{"formula": "AlGeTe3", "sg": "P-31m", "case": "(10-11) surface, ending in Te over Ge", "xc": "r²SCAN+rVV10", "directionally averaged tensile surface stress [N/m]": 0.1}
{"formula": "Hf5Al3N", "sg": "P63/mcm", "case": "(0001) surface, ending in half a plane of Hf2N over Hf3Al3", "xc": "r²SCAN", "directionally averaged tensile surface stress [N/m]": 0.8}
{"formula": "SrRu2As2(001) slab", "sg": "I4/mmm", "case": "top layer a half-occupied layer of Sr, then As", "xc": "r²SCAN", "directionally averaged tensile surface stress [N/m]": 1.0}
{"formula": "Ti5Ge4", "sg": "Pnma", "case": "(010) surface, ending in Ge over Ti", "xc": "r²SCAN", "directionally averaged tensile surface stress [N/m]": 1.8}